compound; system; method; remark; thermochemical threshold E_th(0 K) [eV]
gas-phase dissociative ionization e⁻ + GaMeF2 → GaF2⁺ + CH3 + 2 e⁻; -; ωB97M-V//ωB97X-D3(BJ); not checked against measurements; 12.58
gas-phase dissociative ionization e⁻ + CuCp(CNMe) → CuCp⁺ + CNMe + 2 e⁻; CNMe: methyl isocyanide; B2GP-PLYP-D3(BJ)//ωB97X-D3(BJ); not checked against measurements; 9.97
gas-phase dissociative ionization e⁻ + In(vinyl) → In + C2H3⁺ + 2 e⁻; -; B2GP-PLYP-D3(BJ)//ωB97X-D3(BJ); not checked against measurements; 11.20
gas-phase ion-pair formation e⁻ + ZnCl(NEt2) → ZnCl⁻ + NEt2⁺ (rearranged) + e⁻; -; PBE0-D3(BJ)//ωB97X-D3(BJ); not checked against measurements; 5.92
gas-phase dissociative electron attachment e⁻ + BMe2(OH) → BMe(OH)⁻ + CH3; -; PBE0-D3(BJ)//ωB97X-D3(BJ); not checked against measurements; 4.29
gas-phase ion-pair formation e⁻ + ZnMeCl → ZnCl⁻ + CH3⁺ + e⁻; -; B2GP-PLYP-D3(BJ)//ωB97X-D3(BJ); not checked against measurements; 10.80
gas-phase dissociative ionization e⁻ + AlMe(NMe3) → AlMe + NMe3⁺ + 2 e⁻; -; PBE0-D3(BJ)//ωB97X-D3(BJ); not checked against measurements; 8.14
TaFCl2 + Cl⁺ + 2e⁻ channel in the electron ionization of gas-phase TaFCl3; -; ωB97M-V//ωB97X-D3(BJ); "not checked against measurements; a ground state's spin is unsure; spin-contaminated"; 17.18
gas-phase dissociative ionization e⁻ + SiI(NMe2)2 → SiI(NMe2)⁺ + NMe2 + 2 e⁻; -; r2SCAN-D4//ωB97X-D3(BJ); not checked against measurements; 10.02
the gas-phase dissociative electron attachment e⁻ + B(OEt)2 → B(OEt) + OEt⁻; -; PBE0-D3(BJ)//ωB97X-D3(BJ); not checked against measurements; 2.21
the gas-phase dissociative ionization e⁻ + Pd(acac)2 → Pd(acac)⁺ + acac + 2 e⁻; acac: acetylacetonato; r2SCAN-D4//ωB97X-D3(BJ); not checked against measurements; 11.03
gas-phase ion-pair formation e⁻ + Zr(iPr)Cl3 → ZrCl3⁻ + iPr⁺ + e⁻; -; ωB97M-V//ωB97X-D3(BJ); "not checked against measurements; a ground state's spin is unsure"; 8.47